K₃B₆O₁₀Cl (KBOC) (R3m, rhombohedral), on the r2SCAN structure by r2SCANh => calculated minimum direct energy gap 6.86 eV
trigonal magnesium antimonide by r2SCAN+rVV10, corrected for spin-orbit coupling => calculated minimum direct energy gap 1.68 eV